Simulation summary

We ran LDA on r²SCAN+rVV10 geometries on a shorted capacitor of polar (Pca21) HfO2 (111) between Ru(0001) electrodes (6 cation planes thick, hcp Ru strained to fit the film, abrupt single-domain model, polarization counted from cubic fluorite, with 1/2 O removed and 1/2 F added for each outermost cation at its top interface, polarized toward the top interface) (remark: the same calculation in HSE06 missed its lab check) and found that its Schottky barrier for electrons ΦBn (P away from the contact) is 1.72 eV, its n-type Schottky barrier with polarisation pointing towards the interface is 1.82 eV, its p-type Schottky barrier with polarisation pointing away from the interface is 2.54 eV and its φBp at the interface where P points from the film into the electrode is 2.43 eV. When H2 adsorption on NiSi(111) terminated by both Ni and Si, bearing 1.9 preadsorbed ethylcyclopentadienyl ligands per nm² (surface cell area 1.54 nm²) is calculated with rev-vdW-DF2 (remark: this method missed its lab check on clean surfaces; the clean surface's cell may differ in width), the change in adsorbate binding energy from the clean surface (positive = weakened, negative = strengthened) is -0.02 eV. We ran DFT-PBEsol on the band of the O-H stretch of OH bonded to two Al (one mode per cell) at the reacting site after the step O-SiMe3* + Al2Me6 → O-Al2Me5* + SiMe4 (earlier: SiMe3(NMe2) binds at O-H and loses NMe2 as HNMe2) on hydroxylated α-Al2O3(0001), with 15.3 bridging OH per nm² (1.4 nm² cell) (remark: not checked against measurements; the product may have lower forms; rough, from few k-points) and found that its integrated IR absorption intensity per cell, summed over both in-plane polarisations is 5.5 km/mol. When NiAl(110) + 26.0 O/nm² (adsorbed on the bare surface) (0.92 nm² surface cell) is calculated with rev-vdW-DF2//r²SCAN+rVV10 (remark: a rebuilt layer, which a real surface needn't reach; its electronic state is in doubt; r2SCAN+rVV10 missed its lab check on level shifts), the WF is 6.13 eV and the Δφ vs. the unmodified surface is 1.25 eV. When the reaction AlH(CH3)2* → AlH(CH3)* + CH3* on Al-terminated Al3Ta(110) precovered with 5.7 I per nm² (1.4 nm² cell) is calculated with r²SCAN+rVV10//rev-vdW-DF2 (remark: the same calculation in rev-vdW-DF2 missed its lab check on clean surfaces' barriers; an adsorbed state may be short-lived; the layer rearranges into a higher form than its reference, and a lower one may exist; only an estimate, as no saddle converged; further bonds break past the saddle; the top lies below the separated reactants or products), the activation energy from the adsorbed reactant is 0.21 eV. We ran PBE0-D3(BJ)//ωB97X-D3(BJ) on the gas-phase dissociation Ru(vtms)(CO)3 → Ru(vtms)(CO)2 + CO (vtms: vinyltrimethylsilane) (remark: not checked against measurements) and found that its bond dissociation energy (BDE) at 0 K is 1.50 eV. When gaseous SnMe2Br2 (name: dibromodimethyltin) is calculated with G0W0@ωB97X-D3(BJ)//ωB97X-D3(BJ) (remark: not checked against measurements), the binding energy of occupied level 2 counted down from the HOMO, degenerate levels counted once is 10.4 eV, the binding energy of occupied level 3 counted down from the HOMO, degenerate levels counted once is 10.7 eV, the binding energy of occupied level 4 counted down from the HOMO, degenerate levels counted once is 11.8 eV, the binding energy of occupied level 5 counted down from the HOMO, degenerate levels counted once is 11.9 eV, the binding energy of occupied level 6 counted down from the HOMO, degenerate levels counted once is 14.9 eV and the binding energy of occupied level 7 counted down from the HOMO, degenerate levels counted once is 16.0 eV. We ran r²SCAN on r²SCAN+rVV10 geometries on the reaction Ge-S + HBr → Ge-Br + H-S of one molecule with one Ge-S bond in GeS2 (amorphous) (attack on Ge bonded to 4 S, cleaving one typical 2.22 Å bond to S that bridges 2 Ge at 106°) (remark: not checked against measurements; a learned potential made the glass) and found that its energy of the pre-reaction complex relative to the gas-phase molecule and the bare glass is -0.03 eV. When the dissociation of adsorbed SiH3Cl into adsorbed SiH2Cl and H on the Si-terminated C54-TiSi2(111) surface precovered with 4.4 CH3CH(CH3)O/nm² (surface cell area 1.36 nm²) is calculated with harmonic transition-state theory on rev-vdW-DF2 (remark: this method missed its lab check on clean surfaces' barriers; the surface itself rearranges; the layer rearranges into a lower form than its reference; an adsorbed state may be short-lived; the layer has a lower arrangement that the search missed; counts from the reactant's rearranged layer; the top may be too high, as its layer is in a higher form than the reactant's; the search may have missed a lower arrangement of the layer), the log10 k_fwd (s⁻¹) at 200 °C is 6.1, the log10 k_fwd (s⁻¹) at 300 °C is 6.9 and the log10 k_fwd (s⁻¹) at 400 °C is 7.4. When the reaction Mg-O + HF → Mg-F + H-O of one molecule with one Mg-O bond in amorphous MgAl2O4 (at the bond with the lowest transition state found) is calculated with PBE0-D3(BJ) on r²SCAN+rVV10 geometries (remark: barely checked against measurements; a learned potential made the glass; probably about 0.2 eV too low, to judge by coupled cluster on molecules; the search is unsure in glasses with a metal; the molecule may have easier ways to react; the attacked bond doesn't fully break; includes the molecule's move from another atom, where it may react more easily), the activation energy Ea from the lowest-energy pre-reaction state at the bond is 0.12 eV. We ran ωB97M-V//r²SCAN+rVV10 on W(CO)6 adsorbed on bare AlN(10-10) (coverage 1.08 per nm², intact) (remark: not checked against measurements; at best metastable, as a reacted form is lower in r2SCAN+rVV10; a bond of the surface opens) and found that its Ead (negative values indicate attraction to the surface) is -3.56 eV. When Lu-doped polar orthorhombic HfO2 (Pca2₁) with Lu on 6.25% of cation sites and charge-compensating vacancies on 1.56% of O sites (uniform cation-plane-crossing switching path through Pbcm (oxygen crosses), (111) film, ε_biax = 0%, one quasirandom Hf30Lu2O63 cell) is calculated with HSE06 on r²SCAN+rVV10 geometries (remark: not checked against measurements), the ferroelectric switching barrier is 195.7 meV per formula unit. When the F–P complex (FO–PSi) in sinoite (N2OSi2) (charge +1, spin 1/2, about C1 symmetry, nucleus: Si with 1 O at 1.61 Å and 3 N at 1.71 to 1.76 Å, 3.07 Å from the atom with the most spin) is calculated with DFT-HSE06 (remark: the isotropic part lacks core polarization), the ²⁹Si Fermi contact term is -10.3 MHz and the anisotropic HF interaction constant b for ²⁹Si (defined by A∥ = a + 2b) is -1.23 MHz. We ran rev-vdW-DF2 on CH3 adsorbed on Si-terminated NbSi2(10-12) precovered with 11.7 Si per nm² (1.53 nm² cell) (remark: the layer has a lower arrangement that the search missed) and found that its net Bader charge of the adsorbate is -0.65 e, its adsorption-induced work function change is -0.17 eV and its highest harmonic vibrational frequency of the adsorbate is 3006 cm^-1. We ran PBEsol (partly with r²SCAN force constants) + T-matrix and Boltzmann transport on a substitutional N impurity at the O site (NO) in B4 OZn (neutral spin-1/2 center, direction-averaged) (remark: the same calculation in r2SCAN missed its lab check; leaves out scattering by the defect's spin or reorientation; the change in the bonds probably reaches beyond the atoms calculated; sensitive to a small gap between the defect's levels) and found that its lattice thermal conductivity at 300 K for a defect concentration of 1 × 10¹⁷ cm⁻³ is 46.4 W/m-K, its lattice thermal conductivity at 300 K for a defect concentration of 1 × 10¹⁸ cm⁻³ is 46.3 W/m-K, its lattice thermal conductivity κl (300 K, 1e19 defects/cm³) is 45.8 W/m-K, its κph (T = 300 K, N_def = 1 × 10²⁰ cm⁻³) is 41.5 W/m-K and its κph (T = 300 K, n_def = 1 × 10²¹ cm⁻³) is 25.0 W/m-K. When an ordered monolayer of C6H6O (R-OH → RO* + H*, R = phenyl, H* on a surface anion) on clean GaN(10-10) surface is calculated with BEEF-vdW on rev-vdW-DF2 geometries (remark: not checked against measurements; a small difference, which magnifies errors), the ΔE per added molecule (2.43 → 3.04 molecules/nm², ΔE < 0 favorable) is -2.9 eV and the ΔE per added molecule (3.04 → 4.06 molecules/nm², ΔE < 0 favorable) is -1.5 eV.